[DFT-LDA] B2 PdCu, (110) facet, 6.4 Å film: workfunction = 5.36 eV
[r2SCAN meta-GGA] MgCdZn2S4 [Cm], (010) surface, 3.9 Å film: calculated E_g = 3.45 eV
[rev-vdW-DF2] palladium selenite (PdSeO₃) [P2₁/m, monoclinic], 2D form, 2 layers: hole effective mass (harmonic mean over directions) = 1.827 m₀
[DFT (PBEsol)] α-aluminum, (111) facet, 7.0 Å film (remark: doubtful): density of states within about 0.2 eV of the Fermi energy = 0.356 states/eV per atom
[DFT (PBEsol)] Hf-W-Co compound HfWCo [Fmmm, orthorhombic]: atomic volume = 15.0 Å3/atom
[DFT (PBE)] aluminum hafnium zirconium carbide (Al₄HfZrC₅) [R3m, rhombohedral]: density of states within about 0.4 eV of the Fermi energy = 0.157 states/eV per atom
[DFT-LDA] BAlSb₂ [R3m, rhombohedral], (11-20) facet, 4.0 Å film: conduction band minimum below the vacuum level = 4.20 eV
[DFT (PBE)] LaBiScAlO₆ [I-4, tetragonal] (remark: doubtful: it includes the strain energy of another functional's geometry): ΔE_f = -2.68 eV/atom